Within r2SCAN+U+rVV10, CsMnCrBr6 (R3) is found to have a mean electron effective mass of 0.72 electron masses.